Calculated properties

Within PBEsol ΔSCF on r2SCAN+rVV10 geometries, a C atom (in C3H9Si; bonded to 3 H and Si; one of 3 alike) of reacted SiMe3Cl (split into C3H10OSi (with OH from the slab, with no bond to the surface) and Cl (on Ga)) on GaN(0001) with three OH and one H₂O per four outermost Ga atoms, one on each (θ = 0.95 nm⁻²) (remark: its lab check passed, but had no case like this; the slab has an unscreened polarization field; the surface is metastable, as it has a lower form; the slab's own field lowers the top's lines by roughly 0.2 eV against the substrate's; other products may be lower) is found to have a C 1s binding energy (referenced to the vacuum level of the adsorbate-free surface, calibrated to one measured line) of 289.19 eV.

A C atom (bonded to H, 2 C and Mg; one of 7 alike) of intact adsorbed MgCp2 on bare GaAs(110) (coverage 0.74 per nm²) was studied in HSE06 ΔSCF on r2SCAN+rVV10 geometries (remark: its lab check passed, but had no case like this; partly dissociated, with a bond stretched by over 18%), where its C 1s binding energy (referenced to the vacuum level of the adsorbate-free surface, calibrated to one measured line) equals 289.02 eV.

Within PBEsol ΔSCF on r2SCAN+rVV10 geometries, a C atom (in C3H9Si; bonded to 3 H and Si; C-Si 1.88 Å) of reacted SiMe3Cl (split into C3H9Si (on O) and Cl (on Zn)) on bare wurtzite ZnO(10-10) (coverage 0.75 per nm²) (remark: its lab check passed, but had no case like this; other products may be lower) is found to have a C 1s binding energy (referenced to the vacuum level of the adsorbate-free surface, calibrated to one measured line) of 289.35 eV.

Within r2SCAN ΔSCF on r2SCAN+rVV10 geometries, a C atom (bonded to H, 2 C and Ru; one of 5 alike) of intact adsorbed RuCp2 on bare NiSi(010), in the setting Pnma, whose b is the shortest axis (coverage 0.89 per nm²) (remark: its lab check passed, but had no case like this; the thin slab distorts; the surface is metastable, as it has a lower form; partly dissociated, with a bond stretched by over 18%) is found to have a binding energy of the C 1s photoemission line (zero at the Fermi level, calibrated using one measured line) of 284.91 eV.

Within HSE06 ΔSCF on r2SCAN+rVV10 geometries, a C atom (in CH2; bonded to 2 H, and to 2 Ge of the surface) of reacted CH2 (inserted into a surface Ge-Ge bond) on bare (100)-oriented germanium surface with asymmetric dimers in a primitive (2×2) pattern (θ = 0.78 nm⁻²) (remark: other products may be lower) is found to have a C 1s binding energy (referenced to the vacuum level of the adsorbate-free surface, calibrated to one measured line) of 288.34 eV.

Within PBEsol ΔSCF on r2SCAN+rVV10 geometries, a C atom (in C4H13N2O3Si; bonded to 3 H and N; one of 4 alike) of the adsorbed product of the step O-SiH(NMe2)2* + O3 → O-Si(NMe2)2(OOOH)* (earlier: SiH(NMe2)3 binds at O-H and loses NMe2 as HNMe2) on hydroxylated α-cristobalite SiO₂(101) (single silanols, 4.9 OH/nm²) (θ = 0.61 nm⁻²) (remark: its lab check passed, but had no case like this; the product may have lower forms) is found to have a C 1s binding energy (referenced to the vacuum level of the adsorbate-free surface, calibrated to one measured line) of 291.12 eV.

A C atom (in CH2Al; bonded to 2 H and Al) of the adsorbed product of the step O-AlMe2* → O-Al(CH2)* + CH4 (earlier: AlMe3 monomer binds at O-H and loses Me as CH4) on hydroxylated α-Al2O3(0001), with 15.3 bridging OH per nm² (coverage 0.73 per nm²) was studied in HSE06 ΔSCF on r2SCAN+rVV10 geometries (remark: its lab check passed, but had no case like this; the product may have lower forms), where its C 1s binding energy (referenced to the vacuum level of the adsorbate-free surface, calibrated to one measured line) equals 284.63 eV.

A C atom (bonded to 3 H and Si; one of 3 alike) of intact adsorbed SiHMe3 on uncovered, distorted (100) face of TaN in its cubic phase (θ = 0.65 nm⁻²) was studied in PBEsol ΔSCF on r2SCAN+rVV10 geometries (remark: its lab check passed, but had no case like this; the thin slab distorts; the surface is metastable, as it has a lower form; the slab is probably too thin, so it may be 0.4 eV off; at best metastable, as a reacted form is lower; the hole is probably overscreened in this small cell), where its binding energy of the C 1s photoemission line (zero at the Fermi level, calibrated using one measured line) equals 285.35 eV.

A C atom (bonded to 2 O and C) of intact adsorbed CF3COOH on fluorinated monoclinic HfO₂(1̄11) with a surface F density of 18.3 × 10¹⁴ cm⁻² (θ = 0.76 nm⁻²) was studied in PBEsol ΔSCF on r2SCAN+rVV10 geometries (remark: its lab check passed, but had no case like this; the surface is metastable, as it has a lower form; a bond of the surface opens; less sure, as electrons probably drifted into a level that the hole pulls down), where its C 1s binding energy (referenced to the vacuum level of the adsorbate-free surface, calibrated to one measured line) equals 296.43 eV.

Within PBEsol ΔSCF on r2SCAN+rVV10 geometries, a C atom (in C2H5; bonded to 2 H and C, and to Si of the surface) of reacted ZnEt2 (split into C2H5Zn (on Ge) and C2H5 (on Si)) on Si₀.₅Ge₀.₅(100)-p(2×2) (clean, asymmetric-dimer model) (θ = 0.82 nm⁻²) (remark: its lab check passed, but had no case like this; one random arrangement of the alloy; other products may be lower) is found to have a C 1s binding energy (referenced to the vacuum level of the adsorbate-free surface, calibrated to one measured line) of 288.89 eV.

A C atom (bonded to H, 2 C and Co; one of 5 alike) of intact adsorbed CoCp(CO)2 on clean anatase TiO₂(101) surface (θ = 0.86 nm⁻²) was studied in r2SCAN ΔSCF on r2SCAN+rVV10 geometries (remark: its lab check passed, but had no case like this), where its C 1s binding energy (referenced to the vacuum level of the adsorbate-free surface, calibrated to one measured line) equals 290.49 eV.

Within PBEsol ΔSCF on r2SCAN+rVV10 geometries, a C atom (in C6H14N; bonded to 3 H and C; one of 4 alike) of the adsorbed product of the step SiH3(NiPr2) → SiH3* + NiPr2* on clean Cu(111) surface (θ = 1.14 nm⁻²) (remark: its lab check passed, but had no case like this; the product may have lower forms) is found to have a binding energy of the C 1s photoemission line (zero at the Fermi level, calibrated using one measured line) of 284.23 eV.

A C atom (in C5H7O; bonded to 2 C, and to 3 Ti of the surface) of reacted acetylacetone (enol) (split into C5H7O (on Ti), O (on Ti) and H (on Ti)) on bare Ti(0001) (coverage 0.84 per nm²) was studied in RPBE ΔSCF on r2SCAN+rVV10 geometries (remark: its lab check passed, but had no case like this; other products may be lower), where its binding energy of the C 1s photoemission line (zero at the Fermi level, calibrated using one measured line) equals 283.62 eV.

A C atom (bonded to 3 H and N; C-N 1.49 Å) of intact adsorbed Hf(NEtMe)4 on beta-Si₃N₄ (0001) (clean surface) (θ = 0.67 nm⁻²) was studied in r2SCAN ΔSCF on r2SCAN+rVV10 geometries (remark: its lab check passed, but had no case like this; the surface is metastable, as it has a lower form; partly dissociated, with a bond stretched by over 18%), where its C 1s binding energy (referenced to the vacuum level of the adsorbate-free surface, calibrated to one measured line) equals 290.42 eV.

A C atom (in C4H13N2OTi; bonded to 3 H and N; C-N 1.44 Å; one of 2 alike) of the adsorbed product of the step O-Ti(NMe2)3* + H2O → O-Ti(NMe2)2(OH)* + HNMe2 (earlier: Ti(NMe2)4 binds at O-H and loses NMe2 as HNMe2) on amorphous Ta₂O₅ surface with OH at an areal density of 4.7 nm⁻² (θ = 0.79 nm⁻²) was studied in PBEsol ΔSCF on r2SCAN+rVV10 geometries (remark: its lab check passed, but had no case like this; one small patch, and a learned potential made the glass; the surface is metastable, as it has a lower form; the product may have lower forms), where its C 1s binding energy (referenced to the vacuum level of the adsorbate-free surface, calibrated to one measured line) equals 290.53 eV.

A C atom (in C2H5; bonded to 3 H and C; one of 2 alike) of the adsorbed product of the step ZnEt* → Zn* + Et* (earlier: ZnEt2 dissociates at its bond to Et) on clean Al(111) surface (θ = 0.91 nm⁻²) was studied in PBEsol ΔSCF on r2SCAN+rVV10 geometries (remark: its lab check passed, but had no case like this; the product may have lower forms), where its binding energy of the C 1s photoemission line (zero at the Fermi level, calibrated using one measured line) equals 284.52 eV.

Within HSE06 ΔSCF on r2SCAN+rVV10 geometries, a C atom (in CH3; bonded to 3 H, and to Ga of the surface) of reacted AlMe2(OiPr) (split into C4H10AlO (on Ga and O) and CH3 (on Ga)) on bare β-Ga2O3(010) (coverage 0.73 per nm²) (remark: its lab check passed, but had no case like this; the surface is metastable, as it has a lower form; other products may be lower) is found to have a C 1s binding energy (referenced to the vacuum level of the adsorbate-free surface, calibrated to one measured line) of 289.54 eV.

A C atom (bonded to H and 2 C; one of 4 alike) of intact adsorbed MgCp2 on hydroxylated monoclinic ZrO2(-111), with 4.5 bridging OH per nm² (coverage 0.75 per nm²) was studied in PBEsol ΔSCF on r2SCAN+rVV10 geometries (remark: its lab check passed, but had no case like this; partly dissociated, with a bond stretched by over 18%; a bond of the surface opens), where its C 1s binding energy (referenced to the vacuum level of the adsorbate-free surface, calibrated to one measured line) equals 287.96 eV.

A C atom (in C2H5S; bonded to 3 H and C) of reacted EtSH (split into C2H5S (on Ni) and H (on Ni)) on clean Ni(111) surface (θ = 1.20 nm⁻²) was studied in PBEsol ΔSCF on r2SCAN+rVV10 geometries (remark: its lab check passed, but had no case like this; other products may be lower; the hole is probably overscreened in this small cell), where its binding energy of the C 1s photoemission line (zero at the Fermi level, calibrated using one measured line) equals 284.75 eV.

Within PBEsol ΔSCF on r2SCAN+rVV10 geometries, a C atom (bonded to 2 H, N and C; C-N 1.50 Å, C-C 1.52 Å; one of 2 alike) of intact adsorbed Hf(NEtMe)4 on bare (100)-oriented silicon surface with asymmetric dimers in a primitive (2×2) pattern (θ = 0.42 nm⁻²) (remark: its lab check passed, but had no case like this) is found to have a C 1s binding energy (referenced to the vacuum level of the adsorbate-free surface, calibrated to one measured line) of 290.81 eV.

Within r2SCAN ΔSCF on r2SCAN+rVV10 geometries, a C atom (in C5HF6O2; bonded to O and 2 C; one of 2 alike) of reacted hexafluoroacetylacetone (enol) (split into C5HF6O2 (on Y) and H (on O)) on fluorinated (111) surface of cubic bixbyite Y₂O₃ with 3.1 bridging F atoms per nm² (θ = 0.52 nm⁻²) (remark: its lab check passed, but had no case like this; other products may be lower; less sure, as electrons probably drifted into a level that the hole pulls down) is found to have a C 1s binding energy (referenced to the vacuum level of the adsorbate-free surface, calibrated to one measured line) of 292.49 eV.

A C atom (bonded to 2 F and C, and to N of the surface) of intact adsorbed hexafluorobutadiene on bare AlN(10-10) (coverage 1.08 per nm²) was studied in PBEsol ΔSCF on r2SCAN+rVV10 geometries (remark: its lab check passed, but had no case like this; at best metastable, as a reacted form is lower), where its C 1s binding energy (referenced to the vacuum level of the adsorbate-free surface, calibrated to one measured line) equals 294.79 eV.